First-principles data

HF-induced splitting of Si(OSiH3)2(OH)-OH (SiO2 model cluster) at its Si–O bond with H3O⁺ as co-reactant under aqueous conditions, 3 further explicit waters, etchant at 1 mol/L, its parts already together, associative path / ωB97M-V/C-PCM//B3LYP-D4 (remark: this method missed its lab check) / G(TS5, Si–O cleavage) − G(separated reactants) at 25 °C: 28.4 kJ mol⁻¹ / Gibbs energy ΔG of the post-reactive complex relative to the reactants at infinite separation (25 °C): -3.2 kJ mol⁻¹